Computed values

According to r2SCAN, K2NiP2 (Cmcm) has a ΔHf of -0.6 eV atom⁻¹.
At the r2SCAN level, L21 Rh2MnPb shows a ΔHf of -0.3 eV atom⁻¹.
At the r²SCAN+rVV10 level, AgCuHgGeS4 (I-4) shows a crystal density of 5.63 g/cm3, a formation energy with respect to competing phases of -2 meV atom⁻¹ and a cohesive energy (E_coh) of 3.39 eV atom⁻¹.
At the HSE06 level, La2ZrS5 (Pnma) shows a calculated direct band gap of 1.87 eV.
According to r²SCAN0, YAlO3 (Pnma) has a calculated direct band gap of 8.60 eV, a crystal density of 5.44 g/cm3 and a formation energy with respect to competing phases of -8 meV atom⁻¹. When it is measured, the density is 5.35 g/cm³ (orthorhombic perovskite).
According to Boltzmann equation in the hybrid HSE06, Y2GaSe (Cmcm) (remark: without scattering by electrons; metallic, and in good metals electrons carry most of the heat; the lattice part leaves out scattering by electrons, so may be too high) has a ratio of maximum to minimum directional lattice thermal conductivity at 300 K from the Boltzmann transport equation with HSE06 of 2.29, a LTC in the most thermally resistive direction at 300 K from the phonon Boltzmann equation at the HSE06 level of 6.16 W/(m K), an average κL at 300 K (HSE06, BTE) of 11.09 W/(m K) and a κl,avg (HSE06, T = 300 K, grain size 20 nm) of 4.46 W/(m K).
At the r²SCAN+rVV10 level, Cu2MgSiTe4 (I-42m) shows a lattice thermal conductivity along the a axis at 300 K from the Boltzmann transport equation with r2SCAN of 6.52 W/(m K), a lattice thermal cond. κ_latt ∥ b (T = 300 K, r2SCAN, Boltzmann eq.) of 6.52 W/(m K), a lattice thermal conductivity along [001] at 300 K obtained by solving the BTE with r2SCAN force constants of 5.19 W/(m K), a mean free path above which phonons carry half of the heat at 300 K (Boltzmann transport, r²SCAN) of 108.1 nm, an average lattice thermal conductivity κL at 300 K without isotope scattering (Boltzmann transport equation, r2SCAN) of 6.20 W/(m K) and a τ_4ph⁻¹/τ_tot⁻¹ for heat-carrying modes (r2SCAN-BTE, T = 300 K) of 17.8 %.
At the r2SCAN level, AcIr2Sn2 (P4/nmm) shows a ħω_p (r²SCAN) of 3.68 eV, an electrical resistivity of a square nanowire 8 nm wide at 300 K (r2SCAN) of 47.3 μΩ-cm, a phonon-limited resistivity at 77 K from the Ziman formula (r2SCAN) of 9.57 μΩ-cm, a r2SCAN Drude scattering time τ at 300 K of 8.1 fs, a temperature coefficient of the phonon-limited resistivity at 300 K in r2SCAN of 0.343 % per K and a resistivity anisotropy ρ_max/ρ_min (r2SCAN) of 3.82.
According to r²SCAN+rVV10, the (101) surface of ZnCl2 (I-42d) (remark: may be polar) has a surface formation energy of 0.7 J/m^2.
According to r2SCAN, brownmillerite Ca2MnGaO5 (Pnma) has a ΔHf of -2.7 eV atom⁻¹.
At the r²SCAN+U level, the (100) surface of CdCo2O4 (Fd-3m) (no spin) shows a surface formation energy of 1.7 J/m^2.
According to r2SCAN, TiAl2 (I41/amd) has a crystal density of 3.59 g/cm3, a formation energy with respect to competing phases of -20 meV atom⁻¹, a cohesive energy (E_coh) of 4.43 eV atom⁻¹ and an electronic density of states at the Fermi level N(EF) of 0.33 per eV per atom. In the lab, it shows a density of 3.512 g/cm³ (X-ray density).
According to r2SCAN, the (101) surface of TeSO5 (P-1) has a surface formation energy of 0.2 J/m^2.
According to optB86b-vdW, SiSeS (P21/c) has a crystal density of 3.09 g/cm3 and a formation energy with respect to competing phases of 7 meV atom⁻¹. In the lab, SiSeS (phase not stated) shows a density of 2.67 g/cm³ (orthorhombic, shock-synthesised, X-ray density).
At the r²SCAN+rVV10 level, the (103) facet of MgBeSn2P4 (I-4) (remark: may be polar) shows a surface formation energy of 1.0 J/m^2.
According to HSE06, InTa3O9 (P21/m) (temperature: 300) has a phonon thermal conductivity in the direction of highest conductivity at 300 K from HSE06 Boltzmann transport calculations of 3.53 W/(m K), a direction-averaged LTC in the isotopically pure limit at 300 K (phonon BTE at the HSE06 level) of 2.54 W/(m K), a HSE06-BTE ratio of four-phonon to total scattering for heat-conducting modes at T = 300 K of 13.1 %, a MFP below which phonons contribute 50% of κ_lat at 300 K (HSE06, BTE) of 4.2 nm, a κL along a at 300 K (HSE06, BTE) of 2.21 W/(m K) and a bb component of the lattice thermal conductivity tensor at 300 K (BTE with HSE06 force constants) of 3.53 W/(m K).
According to r2SCAN, Bi2GeO5 (Cmc21) has a net spin moment of 0.0 μB per atom.
At the r2SCAN level, MnNi5As (P4/mmm) shows a hyperbolic bandwidth of 0.00 eV, a C* of 2, a CIELAB L* of 82, a colour coordinate a* of 2, a b* (yellowness/blueness) of 2 and a lowest principal plasma energy of 4.09 eV.
At the r²SCAN+rVV10 level, Cs4As3 (Cmcm) shows a rigidity modulus of 7 GPa and an E of 19 GPa.
According to r2SCAN, HfTa2N (I4/mmm) has a net spin moment of 0.0 μB per atom.
According to a thermal average over PBEsol's bands (fitted to HSE06's), NaNbS2 (P63/mmc) has an electron conductivity effective mass (HSE06) of 0.602 m₀.
At the r2SCAN level, the (110) facet of Fe13Ir3 (P4/mmm) shows a surface formation energy of 2.5 J/m^2.
At the r²SCAN+rVV10 level, the (103) facet of RbPb2Sn2 (I4/mmm) shows a surface formation energy of 0.4 J/m^2.
According to r²SCAN+rVV10, the (10-11) facet of antimony pentachloride (SbCl5) (P63/mmc) has a surface formation energy of 0.1 J/m^2.